Simulation summary

We ran DSH on C22H12N2O2S (space group P-1) (at 4 GPa) and found that its calculated VBM–CBM gap is 1.82 eV.
We ran DFT (PBEsol) on LaCuS2 (space group P63/mmc) and found that its lowest photon energy hν with α ≥ 10 μm⁻¹ is 2.632 eV, its reflectance at 589 nm is 23.41 %, its index of refraction at 589 nm is 2.874, its extinction coefficient k at 589 nm is 0.010, its index of refraction at 193 nm is 1.857 and its extinction coefficient k at 193 nm is 1.921.
We ran optB88-vdW on Ta3B4 (space group Immm) (+4.5% shear deformation between [100] and [001]) and found that its calculated VBM–CBM gap is 0.00 eV.
We ran MS0 on HfO3 (space group Cmcm) (ε_biax = +1% in the (010) plane) and found that its lowest photon energy hν with α ≥ 10 μm⁻¹ is 6.371 eV, its reflectance at 589 nm is 11.48 %, its index of refraction at 589 nm is 2.025, its extinction coefficient k at 589 nm is 0.000, its index of refraction at 193 nm is 2.670 and its extinction coefficient k at 193 nm is 0.165.
We ran r2SCAN meta-GGA on Ba2MnO4 (space group I4/mmm) and found that its magnetic moment is 0.00 μ_B/atom.
We ran PBEsol+DMFT on V3Hf4Ga (space group Pmmm) and found that its calculated VBM–CBM gap is 0.00 eV.
We ran PET-MAD-S 1.6 (machine-learned potential) on Ti5Mo3C2N2 (space group C2) (+4.5% shear strain between [100] and [010]) and found that its E(ε) − E(0) is 8.223 meV/atom and its shear stress is 4.705 GPa.
We ran r2SCAN meta-GGA on 2H-YCuO2 (space group P63/mmc) (-2.4% biaxial strain in the (10-10) plane) (remark: doubtful) and found that its harmonic mean of the directional hole effective masses is 3.361 m_0.
We ran PET-OMAD-S (machine-learned potential) on Cd5Zn2S6Se (space group R3m) and found that its bulk modulus B is 62 GPa.
We ran HSE06 hybrid DFT on Ta2Si (space group I4/mcm) and found that its DOS within ~0.2 eV of E_F is 0.380 states/eV per atom.
When BaMgAg2Al (space group I-4m2) (+0.5% [110] uniaxial strain) is calculated with r2SCAN meta-GGA, the calculated VBM–CBM gap is 0.00 eV.
When Bi4As2Se3 (space group P-3m1) (-0.75% [1-100] uniaxial strain) is calculated with r2SCANh, the calculated VBM–CBM gap is 0.94 eV.
We ran r2SCAN meta-GGA on Cs2UO2Cl4 (space group C2/m) (+1.5% biaxial strain in the (001) plane) and found that its static ε_r is 6.2.
We ran DFT (PBEsol) on HfFeAl5 (space group P4/mmm) (at 5 GPa) and found that its atomic volume is 15.2 Å3/atom.
We ran PBEsol+DMFT on MgCr2TaO6 (space group R3) (keeping the MgV2TaO6 lattice) and found that its max. long-lived d moment (PM state) is 3.799 μB and its max. d-shell μ_inst is 3.870 μB.
We ran r2SCAN meta-GGA on Rb2GeClBr5 (space group I4mm) (keeping the Cs2GeClBr5 lattice) and found that its effective mass of electrons is 0.48 m_0.